{"compound": "Na2LiSn", "space_group": "F-43m", "method": "DFT-PBEsol", "total magnetic moment per atom [Bohr magnetons per atom]": 0.00}
{"compound": "tetragonal lithium disilicate", "space_group": "P-4, no. 81", "method": "DFT-r2SCAN", "total magnetic moment per atom [Bohr magnetons per atom]": 0.00}
{"compound": "triclinic strontium cobalt gallium oxide Sr2CoGaO5", "space_group": "P1, no. 1", "method": "r2SCAN+U", "largest atomic magnetic moment [Bohr magnetons]": 2.82}
{"compound": "trigonal lithium lead tin sulfide Li4PbSnS4", "space_group": "P3m1, no. 156", "method": "HSEsol", "total magnetic moment per atom [Bohr magnetons per atom]": 0.00}
{"compound": "orthorhombic gallium oxychloride", "space_group": "Pca2_1, no. 29", "method": "a fit to the RPA's screening (on r2SCAN's bands)", "inverse range of the dielectric screening [Å⁻¹]": 1.29}
{"compound": "TbNbO4", "space_group": "C2/c", "method": "DFT-r2SCAN", "ρ [g cm⁻³]": 7.04, "formation energy ΔEcp relative to the most competing phases [meV per atom]": -116}
{"compound": "CoFeReO6", "space_group": "P42nm", "method": "r2SCAN+U", "volume per atom [Å³ per atom]": 10.7}
{"compound": "monoclinic strontium lutetium oxide Sr2Lu6O11", "space_group": "C2/m, no. 12", "method": "DFT-r2SCAN", "ΔHf [eV atom⁻¹]": -3.64}
{"compound": "trigonal silver bismuth sulfide", "space_group": "P3_121, no. 152", "method": "r2SCAN+rVV10", "ΔHf [eV atom⁻¹]": -0.33, "observed": "AgBiS2 (phase not stated): formation enthalpy -118.6 kJ/mol (298 K, EMF)"}
{"compound": "orthorhombic cesium hydride Cs2H17", "space_group": "Pmm2, no. 25", "method": "DFT-r2SCAN", "total magnetic moment per atom [Bohr magnetons per atom]": 0.00}
{"compound": "ThIr2Si2", "space_group": "P4/nmm", "method": "DFT-r2SCAN", "bulk modulus K [GPa]": 204}
{"compound": "monoclinic mercury gold sulfide HgAu2S2", "space_group": "C2/c, no. 15", "method": "DFT-HSE06", "calculated direct band gap [eV]": 1.84}
{"compound": "CaCuSn", "space_group": "Imm2", "method": "DFT-r2SCAN", "ρ [g cm⁻³]": 5.56, "formation energy ΔEcp relative to the most competing phases [meV per atom]": 3, "cohesive energy (E_coh) [eV atom⁻¹]": 3.58, "DOS at EF [per eV per atom]": 0.34}
{"compound": "triclinic rubidium sodium nickel fluoride RbNa2NiF6", "space_group": "P-1, no. 2", "method": "r2SCAN+U", "ρ [g cm⁻³]": 3.76, "formation energy ΔEcp relative to the most competing phases [meV per atom]": 20}
{"compound": "CaPbFe2O6", "space_group": "Fm-3m", "method": "r2SCAN+rVV10", "largest atomic magnetic moment [Bohr magnetons]": 3.07, "net magnetization [T]": 0.81, "absolute value of the spin polarization at EF [%]": 0.0, "FM stabilisation energy against the most favourable competing order [meV per magnetic atom]": 6}
{"compound": "orthorhombic cesium cobalt titanium oxide Cs4CoTiO6", "space_group": "Amm2, no. 38", "method": "r2SCAN+U", "ρ [g cm⁻³]": 4.42, "formation energy ΔEcp relative to the most competing phases [meV per atom]": 32}
{"compound": "Mo2FeSi2", "space_group": "P4/mbm", "method": "DFT-r2SCAN", "ρ [g cm⁻³]": 7.40, "formation energy ΔEcp relative to the most competing phases [meV per atom]": 108, "cohesive energy (E_coh) [eV atom⁻¹]": 5.32, "DOS at EF [per eV per atom]": 0.34}
{"compound": "tetragonal lanthanum yttrium iridium phosphide LaYIr4P4", "space_group": "P4mm, no. 99", "method": "DFT-r2SCAN", "modulus of rigidity (G) [GPa]": 83, "Young's modulus of elasticity [GPa]": 217}
{"compound": "MnVO(PO4)", "space_group": "C2/c", "method": "r2SCAN+U", "ΔHf [eV atom⁻¹]": -2.47}
{"compound": "hexagonal barium hexafluorosilicate", "space_group": "P6_3mc, no. 186", "method": "DFT-r2SCAN", "ρ [g cm⁻³]": 3.93, "cohesive energy (E_coh) [eV atom⁻¹]": 5.32, "observed": "BaSiF6 (R-3m): density 4.279 g/cm³ (listed as specific gravity)"}
{"compound": "KCu2GeTe4", "space_group": "I-42m", "method": "DFT-r2SCAN", "volume per atom [Å³ per atom]": 29.7}
{"compound": "orthorhombic copper gold iodide CuAuI2", "space_group": "Ibam, no. 72", "method": "r2SCAN+rVV10", "ρ [g cm⁻³]": 7.02, "formation energy ΔEcp relative to the most competing phases [meV per atom]": 60, "cohesive energy (E_coh) [eV atom⁻¹]": 2.79}
{"compound": "cubic Fe-Co-Cu compound Fe8Co7Cu", "space_group": "Pm-3m, no. 221", "method": "DFT-r2SCAN", "volume per atom [Å³ per atom]": 11.5}
{"compound": "monoclinic B1 C2 Cs1 O6", "space_group": "Cc, no. 9", "method": "DFT-PBE", "volume per atom [Å³ per atom]": 14.3}